{"compound": "the reaction Zr(C2H5)Cl3* + H* → ZrCl3* + C2H6* on Al-terminated D023-ZrAl3(110)", "method": "RPBE//rev-vdW-DF2", "remark": "the saddle is only one stage's, and another may be higher; DFT didn't follow the whole path", "ΔE‡ from the separately adsorbed reactants [eV]": 0.59}
{"compound": "WN", "space_group": "Pm-3m", "system": "substitutional Rh impurity at the W site (RhW)", "method": "optB86b-vdW on r2SCAN geometries", "remark": "not checked against measurements", "Rh impurity formation energy, referenced to bulk Rh and bulk W [eV]": 2.13}
{"compound": "4-atom Pd nanocluster on a single-layer 1T-PtSe2 nanosheet", "system": "lowest form found, unreacted with the surface", "method": "DFT (PBEsol)", "remark": "the same calculation in r2SCAN+rVV10 missed its lab check; rests on an intact structure that is metastable against reacting with the surface", "energy to remove one atom from the cluster as an isolated adatom [eV]": 0.49, "fragmentation energy into adsorbed clusters of 2 and 2 atoms [eV]": 0.83}
{"compound": "monoclinic HfO2", "space_group": "P2_1/c", "system": "substitutional Lu impurity at the Hf site neighboring a substitutional Lu impurity at the Hf site (LuHf–LuHf), charge -1, spin 1/2, about C1 symmetry, nucleus: O with 2 Hf at 2.01 to 2.03 Å and 1 Lu at 2.25 Å, 2.79 Å from the atom with the most spin", "method": "HSE06 hybrid DFT", "remark": "this charge is never the stable one", "¹⁷O hyperfine coupling (Axx + Ayy + Azz)/3 [MHz]": -2.46, "electron–nuclear dipolar coupling constant T for ¹⁷O (A∥ = A_iso + 2T) [MHz]": -3.76, "eQV_zz/h at the ¹⁷O nucleus [MHz]": 1.02, "nuclear quadrupole coupling asymmetry η": 0.54, "Voronoi spin population of the atom [electrons]": 0.019, "spin-up minus spin-down p occupation in the atom's PAW sphere [electrons]": 0.018}